Calculated properties

| crystal | case | method | remark | result |
|---|---|---|---|---|
| the aqueous cleavage of the W-O bond of WO2(OH)-OWO2OH (a cluster model of WO3) by acid hydrolysis with H3O⁺ | 4 further explicit waters, etchant at 1 mol/L, hydrolysis | r²SCAN-D4/SMD//B3LYP-D4 | this method missed its lab check; the change with temperature is unreliable; the vibrations don't confirm a saddle; the metal has fewer neighbors than in many solids, so may react far more easily than its film; the metal may hold too few waters; ωB97M-V's barriers on metals are below measured ones; forms with a further bridge, which can be much lower, were left out | decadic logarithm of the Eyring–Polanyi rate per bond in s⁻¹ at 80 °C with etchant at 1 mol dm⁻³ 6.4; decadic logarithm of the Eyring–Polanyi rate per bond in s⁻¹ at 160 °C with etchant at 1 mol dm⁻³ 7.6 |
| MgSiO3 in the amorphous state | one N2 molecule, at one cell's bottleneck, in a ring of 2 Mg, 4 Si and 6 O atoms, centred 1.88 Å from the nearest atom of the undisturbed glass, closest contact N to O 2.25 Å, at the transition state | r²SCAN+rVV10 | a learned potential made the glass; a lower path may be missing | highest harmonic frequency from the guest-only partial Hessian 2390 cm-1; 2nd largest harmonic wavenumber of the guest species with the host immobilized 480 cm-1; 3rd highest harmonic eigenfrequency of the guest with the glass immobilised 380 cm-1; 4th largest harmonic wavenumber of the guest species with the host immobilized 280 cm-1; 5th largest harmonic wavenumber of the guest species with the host immobilized 230 cm-1 |
| V_Si near the SiO2/Si0.25Ge0.75(001) interface (Si0.25Ge0.75 strain-relaxed) | 1.0 Å into the Si0.25Ge0.75 from interface 1, at a site bonded to 1 Ge + 1 O + 2 Si | hybrid DFT (HSE06) | one site in one model; its rebonding leaves an atom further out short of a bond | net spin moment of the cell at charge +1 1 μB; minimum cross-vacancy O-Si distance, q = +1 1.64 Å; Hirshfeld spin population of the most spin-polarized atom, Ge, charge state +1 0.47 μB |
| wz-ZnO:Li,In with 16.7% Li and 16.7% In as percentages of all cation sites | no applied stress, one quasirandom Zn32Li8In8O48 supercell, single-domain homogeneous reversal by way of the h-BN-type structure | HSE06 on r²SCAN+rVV10 geometries | - | calculated energy band gap (at the transition state) 1.72 eV |
| gaseous HF | name: hydrogen fluoride | binary-encounter-Bethe (BEB) theory on G0W0 levels//ωB97X-D3(BJ) | this method missed its lab check | maximum of the total ionization cross section σ_ion(E) for electron collisions 1.74 Å² |
| zinc-blende AlAs | substitutional selenium on the arsenic site (SeAs), charge +1, atom: As with 4 Al at 2.44 to 2.47 Å, 4.0 Å from the defect | r²SCAN ΔSCF | such values missed their lab check; one k-point can split like atoms by about 0.3 eV | As 3d core-level shift (CLS) referenced to the ideal bulk crystal 0.37 eV; As 3d initial-state CLS vs. defect-free bulk 0.36 eV; final-state relaxation contribution to the As 3d BE shift from the perfect-lattice value 0.01 eV |
| two-step (AB) thermal ALD of Ir on single-crystal Ir(100), A = Ir(CH2CHCH2)(CO)3, B = N2H4 | doses: 10 Pa for 2 s then 100 Pa for 10 s, with 5 s purges | a mean-field microkinetic model on RPBE//rev-vdW-DF2 (worse than guessing on published processes) | this model missed its lab check; the precursor already loosens a ligand as it lands; the model has no sink for the precursor's carbon, so any that stays limits growth | ALD window start temperature (temperature scan 50 to 400 °C) 325 °C |
| gas-phase reaction Cu(hfac)(CNMe) → Cu(hfac) + CNMe | CNMe: methyl isocyanide, hfac: hexafluoroacetylacetonato | a collision-limit estimate on ωB97M-V//PBE0-D3(BJ) | not checked against measurements | log10 of an upper bound on the high-pressure rate constant in s⁻¹ at 200 °C -2.1; log10 of an upper bound on the high-pressure rate constant in s⁻¹ at 300 °C 1.4; log10 of an upper bound on the high-pressure rate constant in s⁻¹ at 400 °C 3.8 |
| ReF6 + SiH2I2 → ReF5I + SiH2FI (gas-phase ligand exchange) | - | transition-state theory with Eckart tunneling on r²SCAN-D4//ωB97X-D3(BJ) | not checked against measurements; strong spin-orbit coupling is left out | log10 k at 100 °C (high-pressure limit, k in cm³ molecule⁻¹ s⁻¹) -29.1; log10 k at 200 °C (high-pressure limit, k in cm³ molecule⁻¹ s⁻¹) -26.2; log10 k at 300 °C (high-pressure limit, k in cm³ molecule⁻¹ s⁻¹) -24.3; log10 k at 400 °C (high-pressure limit, k in cm³ molecule⁻¹ s⁻¹) -22.9 |
| a-In–Ga–Zn–O with cation ratio In:Ga:Zn = 3:2:1 | O atom (neighbours In at 2.02 Å (which has 4 O), In at 2.07 Å (5 O), In at 2.19 Å (5 O); 2.58 Å from the defect) at an O vacancy (charge +2; the missing O was bonded to 4 In; nearest metals In at 2.3 Å, In at 2.5 Å, In at 2.6 Å, In at 2.9 Å and In at 3.2 Å) | DFT (r2SCAN) | such values missed their lab check; a learned potential made the glass | C_Q(¹⁷O) 6.13 MHz; EFG tensor asymmetry 0.34 |
| a-InZnO (In:Zn = 1:3) | O atom (bonded to 2 In and 2 Zn; 3.79 Å from the defect) at an O vacancy holding one H (charge +1; as H on metal; the missing O was bonded to 1 In and 3 Zn; nearest metals Zn at 2.0 Å, Zn at 2.1 Å, In at 2.4 Å, Zn at 2.8 Å and Zn at 3.4 Å) | LAK on r²SCAN geometries | such values missed their lab check; a learned potential made the glass | C_Q(¹⁷O) 1.08 MHz |
| SiH2I2(ads) on TaSi2(10-12) (Si-term., 7.9 CH3/nm² preadsorbed) | in-plane cell area 1.53 nm² | optB88-vdW//rev-vdW-DF2 | the same calculation in rev-vdW-DF2 missed its lab check on clean surfaces; the surface itself rearranges; an adsorbed state may be short-lived; it may split as it lands; the layer has a lower arrangement that the search missed | adsorption energy (negative values indicate binding) -0.54 eV |
| 3C-CSi | substitutional manganese on the silicon site (MnSi), net charge: +1, number of unpaired electrons: 2 | PBEsol (partly with r²SCAN force constants) + T-matrix | not checked against measurements; the defect's scattering is probably a little low; a charged defect's resonance can depend on the cell's size; leaves out scattering by the defect's spin or reorientation; from a small supercell, whose images affect the defect strongly | lowest phonon resonance frequency (sharp or broad resonance) in the scattering phase shifts 6.9 THz |
| a-GaZnO (Ga:Zn = 5:1) | Ga atom (bonded to 4 O; 3.85 Å from the defect) at an O vacancy holding two H (charge +2; as one H on metal and a hydroxyl; the missing O was bonded to 2 Ga and 1 Zn; nearest metals Ga at 1.8 Å, Ga at 2.1 Å, Zn at 2.5 Å, Ga at 2.9 Å and Ga at 3.1 Å) | HSE06 on r²SCAN geometries | such values missed their lab check; a learned potential made the glass | ⁷¹Ga quadrupole coupling C_Q (eQV_zz/h) 33.6 MHz |
| La2Si2O7 in the amorphous state | reaction Si-O + HCl → Si-Cl + H-O of one molecule with one Si-O bond, typical-bond average, N = 2 | r²SCAN+rVV10 | this method missed its lab check on reaction energies; a learned potential made the glass; the search is unsure in glasses with a metal; many such bonds gave no path; at some sites it includes a lasting rearrangement of the glass | reaction energy ΔE referenced to the isolated molecule and the bare glass, negative if favorable 1.94 eV |
| ZrO2, polar orthorhombic phase (Pca21) | (101) film, biaxial strain ε = 0%, uniform switching, tetragonal pathway | DFT-PBEsol | not checked against measurements | ferroelectric switching barrier 42.7 meV per formula unit; spontaneous polarisation along c, taken as half the switched charge 54.5 μC cm⁻² |